Calculated properties

Calculations on orthorhombic BaPbTi2O6 (space group No. 25) with DFT (PBE) (remark: doubtful) yield a hole mass (harmonic mean over directions) of 0.869 m_e. With RPBE, we obtain for cubic Ta3Ga (space group No. 223) a computed band gap of 0.00 eV.